At the r²SCAN+SOC level, Sc2PBi (P63/mmc, No. 194) shows an enthalpy of formation of -1.25 eV atom⁻¹.
At the rVV10 level, Zr2TiCo6Sn3 (Immm, No. 71) (remark: doubtful: it includes the strain energy of another functional's geometry) shows an enthalpy of formation of -0.35 eV atom⁻¹.
At the r²SCAN+rVV10 level, ScMnNi4 (F-43m, No. 216) shows an enthalpy of formation of -0.39 eV atom⁻¹.
At the DFT (r2SCAN) level, Mg2CdZnSeS3 (Cm, No. 8) shows an enthalpy of formation of -1.24 eV atom⁻¹.
At the DFT (PBEsol) level, WRuIrCo (Pmmm, No. 47) shows an enthalpy of formation of -0.16 eV atom⁻¹.
At the PET-OMAD-S (machine-learned potential) level, CdCu (P4/mmm, No. 123) shows an enthalpy of formation of 0.04 eV atom⁻¹.
At the WC level, Rb3KO2 (P-4m2, No. 115) shows an enthalpy of formation of -1.13 eV atom⁻¹.
At the MACE-MPA-0 (machine-learned potential) level, V2ZrN (Cmmm) shows an enthalpy of formation of -0.73 eV atom⁻¹.
According to DFT (PBEsol), AlGa11 (Cm, No. 8) has an enthalpy of formation of 0.09 eV atom⁻¹.
At the TM level, CoNi2Si6 (P-3m1, No. 164) shows an enthalpy of formation of -0.52 eV atom⁻¹.
At the OFR2 level, Ag3Sc2Au2Zn (P-4m2, No. 115) (remark: doubtful: it includes the strain energy of another functional's geometry) shows an enthalpy of formation of -0.40 eV atom⁻¹.
According to hybrid DFT (HSE06), Zr6ZnP2 (P-62m, No. 189) (remark: doubtful: it includes the strain energy of another functional's geometry) has an enthalpy of formation of -0.83 eV atom⁻¹.
In experiments on KCN (Fm-3m), the formation enthalpy is -26.9 kcal/mol (298 K). According to optB88-vdW, orthorhombic potassium cyanide (Pmmn, No. 59) has an enthalpy of formation of -0.44 eV atom⁻¹.
According to DFT (r2SCAN), AuNiP (P4/nmm, No. 129) has an enthalpy of formation of -0.06 eV atom⁻¹.
According to hybrid DFT (HSE06), Ca6Sn2O (Fm-3m, No. 225) has an enthalpy of formation of -1.15 eV atom⁻¹.
According to DFT (PBEsol), Mg2ScTaO6 (R3) has an enthalpy of formation of -3.06 eV atom⁻¹.
According to DFT-LDA, MgAgIn (F-43m, No. 216) has an enthalpy of formation of -0.15 eV atom⁻¹.
At the PET-OMat-S (machine-learned potential) level, Ba3PtAu2As3 (R32, No. 155) shows an enthalpy of formation of -0.93 eV atom⁻¹.
At the MS-PBEl level, Ti6C (Cmmm, No. 65) shows an enthalpy of formation of -0.22 eV atom⁻¹.
Experiment gives AgGaTe2 (I-42d) a formation enthalpy of -140.2 kJ/mol, or -0.3633 eV/atom. At the hybrid DFT (HSE06) level, silver gallium telluride (I-42d, No. 122) shows an enthalpy of formation of -0.40 eV atom⁻¹.
At the OFR2 level, Ti2S3Te (Pmn21, No. 31) (remark: doubtful: it includes the strain energy of another functional's geometry) shows an enthalpy of formation of -1.29 eV atom⁻¹.
According to DFT (r2SCAN), LaPt2Cd2 (I4/mmm, No. 139) has an enthalpy of formation of -0.79 eV atom⁻¹.
At the rSCAN level, YHBr2 (P63/mmc, No. 194) (remark: doubtful: it includes the strain energy of another functional's geometry) shows an enthalpy of formation of -1.84 eV atom⁻¹.
At the BLYP level, Ti4TaV3Mn2 (Amm2, No. 38) (remark: doubtful: it includes the strain energy of another functional's geometry) shows an enthalpy of formation of -0.04 eV atom⁻¹.